Simulation summary

- TiTa2Mo (F-43m): r2SCAN meta-GGA (remark: with spin-orbit coupling) energy above the lowest-energy combination of other phases 131 meV atom⁻¹